First-principles data

Compound & Method & Remark & Activation barrier relative to the adsorbed reactant [eV] \\
\hline
the reaction Ta(NH3)Br3* → TaBr3* + NH3* on N-terminated ε-TaN(10-11) & optB88-vdW//rev-vdW-DF2 & the same calculation in rev-vdW-DF2 missed its lab check & 0.88 \\